Calculated properties

At the GLLB-SC level, Ga<sub>3</sub>Al<sub>2</sub>P<sub>4</sub>As [Cm, no. 8] shows a directional harmonic mean hole mass ⟨1/m<sub>h</sub>*⟩⁻¹ of 0.304 m_0.